DFT results

| Formula | Space group | Functional | Energy of mixing ΔE_mix (reference states: Sc3Au4 and Hf3Au4, both in space group I4/mmm) [meV per atom] |
|---|---|---|---|
| Au8ScHf5 | No. 38 | PBEsol | 25.91 |
| Au8Sc5Hf | No. 65 | PBEsol | 21.79 |